Calculated properties

According to HSE06 on r2SCAN geometries, an O atom (bonded to 1 In and 2 Zn; 2.85 Å from the defect) at an O vacancy holding two H (charge 0; as two H on metals; the missing O was bonded to 1 Ga and 2 Zn; nearest metals Ga at 1.8 Å, Zn at 2.0 Å, Zn at 2.8 Å, In at 2.9 Å and Ga at 3.7 Å) in amorphous InGaZnO4 of low density (4.75 g/cm³) (remark: such values missed their lab check; a learned potential made the glass) has a ¹⁷O C_Q of 5.71 MHz.